Calculated properties

Within r2SCAN, from the Fermi surface, KPd2Pb (#59) is found to have a mean plasma energy ħω_p of 4.26 eV.